Simulation summary

DFT-r2SCAN predicts that LaZn2 (Imma, No. 74) has a net magnetization of 0.00 Bohr magnetons per atom.
r²SCAN, from the Fermi surface predicts that Hg24Pb17Se11 (Cm, No. 8) has a direction-averaged plasma frequency of 3.25 eV.
DFT-PBEsol gives Li2Mg2In (R-3m, No. 166) a heat of formation of -0.20 eV atom⁻¹.
r²SCAN+rVV10 predicts that LaAcI2 (P-3m1) has a theoretical density of 7.39 g/cm^3, an energy above the convex hull of competing phases of 0 meV atom⁻¹, an atomization energy per atom of 4.00 eV atom⁻¹ and a total density of states (TDOS) at E_F of 0.39 per eV per atom.
DFT-HSE06 gives Ca3GeTe4 (R3m, No. 160) a calculated E_gap of 1.49 eV.
r²SCAN+rVV10 predicts that Ba2AuInO5 (P4/mmm, No. 123) has a net magnetization of 0.00 Bohr magnetons per atom.
DFT-HSE06 gives spinel CdSc2Se4 a calculated smallest valence-to-conduction band separation at the same k-point of 1.36 eV.
DFT-r2SCAN gives CuPSe3 (P-31m, No. 162) an average volume per atom of 21.4 Å^3/atom.
DFT-HSE06 predicts that (NO2)AgF6 (R-3, No. 148) has a calculated E_gap of 3.52 eV.
Boltzmann equation in r²SCAN gives Cu4SnP10 (R3m, No. 160) a BTE-calculated mean phonon thermal conductivity κ_ph at 300 K using the r²SCAN functional of 2.47 W/(m·K), a κ_ph anisotropy ratio (max/min, 300 K, r2SCAN-BTE) of 1.25 and a smallest eigenvalue of the κ_L tensor at 300 K (r2SCAN-BTE) of 2.28 W/(m·K).
DFT-r2SCAN gives VW2B4 (Immm, No. 71) a solar absorptance of a flat surface of 33 %, a −ε_1/ε_2 at 633 nm of 0.47, a reflectance at 633 nm of 64 %, a reflectance difference between polarizations at 633 nm of 9 points and a ratio of the two largest principal plasma energies (smaller/larger) of 0.96.
r²SCAN+rVV10 predicts that Hg2Sb2HBr (R3m, No. 160) has a heat of formation of 0.07 eV atom⁻¹.
r²SCAN+rVV10 gives Zr5FeSn2 (I4/mcm, No. 140) a maximum plasma frequency of 3.77 eV and a ratio of the highest to the intermediate plasma energy ħω_p of 2.3.
r²SCAN+rVV10 predicts that BaAg2Te2 (Pnma, No. 62) has an average electron effective mass of 0.49 m_0.
When LaSe (Fm-3m) is measured, the cohesive energy is 1062 kJ/mol, or 5.503 eV per atom (extrapolated to 0 K from high temperature, Knudsen effusion mass spectrometry). DFT-r2SCAN gives B1 LaSe a theoretical density of 6.36 g/cm^3, an energy above the convex hull of competing phases of -114 meV atom⁻¹, an atomization energy per atom of 5.49 eV atom⁻¹ and a total density of states (TDOS) at E_F of 0.64 per eV per atom.
DFT-HSE06 predicts that Pb3O2(TeO3) (Cmc21, No. 36) has a calculated smallest valence-to-conduction band separation at the same k-point of 3.42 eV.
DFT-r2SCAN gives ZnBeBr7Cl (C2/c, No. 15) an ion-clamped dielectric constant of 4.11.
DFT-r2SCAN predicts that LiCePd2P2 (P-3m1, No. 164) has a theoretical density of 7.12 g/cm^3, an energy above the convex hull of competing phases of 13 meV atom⁻¹, an atomization energy per atom of 4.46 eV atom⁻¹ and a total density of states (TDOS) at E_F of 0.71 per eV per atom.
DFT-PBEsol gives NaIn2 (Cmcm, No. 63) a heat of formation of -0.11 eV atom⁻¹.
BEEF-vdW gives YbBeSi (P63/mmc) an average volume per atom of 17.7 Å^3/atom.
vdW-DF3-opt2 predicts that In3NbMo2S6 (P-62m, No. 189) has a theoretical density of 5.51 g/cm^3, an energy above the convex hull of competing phases of -14 meV atom⁻¹ and a total density of states (TDOS) at E_F of 0.25 per eV per atom.
r²SCAN+rVV10 gives Zn2AlSbTe2 (Imm2) a heat of formation of -0.42 eV atom⁻¹.
DFT-HSE06 gives perovskite CdSnO3 an average volume per atom of 12.1 Å^3/atom.
DD-r²SCANH with spin-orbit coupling predicts that ZnGaSnP3 (Cm, No. 8) has a DD-r²SCANH direct–fundamental gap difference E_g,dir − E_g of 0.05 eV.